Calculated properties

With LAK on r²SCAN geometries, we obtain for a Ga atom (bonded to 5 O; 3.04 Å from the defect) at an O vacancy holding two H (charge +2; as one H on metal and a hydroxyl; the missing O was bonded to 1 Ga and 2 Zn; nearest metals Ga at 1.7 Å, Zn at 2.1 Å, Zn at 2.1 Å, Zn at 2.9 Å and Zn at 3.8 Å) in amorphous gallium zinc oxide with an atomic Ga:Zn ratio of 1:1 (remark: such values missed their lab check; a learned potential made the glass) a quadrupole coupling C_Q of ⁷¹Ga of 7.4 MHz.

With DFT-r2SCAN, we obtain for a Ga atom (bonded to 5 O; 3.63 Å from the defect) at an O vacancy holding one H (charge -1; as H on metal; the missing O was bonded to 2 In and 1 Ga; nearest metals Ga at 1.6 Å, In at 1.9 Å, In at 2.4 Å, In at 3.1 Å and Ga at 3.1 Å) in amorphous In-Ga oxide (In:Ga = 2:1) (remark: such values missed their lab check; a learned potential made the glass; metals trap two of the electrons, and in HSE06 such forms are almost never as stable as charge +1; the sign means little, as η is near 1) a quadrupole coupling C_Q of ⁷¹Ga of 21.5 MHz and a field-gradient asymmetry η of 0.95.

Calculations on a Ga atom (bonded to 5 O; 2.62 Å from the defect) at interstitial H (charge +1; as a hydroxyl; nearest metals Ga at 2.4 Å, Ga at 2.4 Å, Ga at 2.6 Å, Ga at 2.7 Å and Ga at 3.4 Å) in glassy Ga2O3 with DFT-r2SCAN (remark: such values missed their lab check; a learned potential made the glass) yield a quadrupole coupling C_Q of ⁷¹Ga of -23.3 MHz and a field-gradient asymmetry η of 0.25.

With HSE06 on r²SCAN geometries, we obtain for a Ga atom (bonded to 4 O; to 5 O without the defect; 2.54 Å from the defect) at interstitial H (charge -1; as a hydroxyl; nearest metals Ga at 2.4 Å, Ga at 2.5 Å, Ga at 2.6 Å, Ga at 3.1 Å and Ga at 3.2 Å) in amorphous gallium zinc oxide with an atomic Ga:Zn ratio of 5:1 (remark: such values missed their lab check; a learned potential made the glass; metals trap two of the electrons; includes a lasting rearrangement of the glass) a quadrupole coupling C_Q of ⁷¹Ga of 25.7 MHz.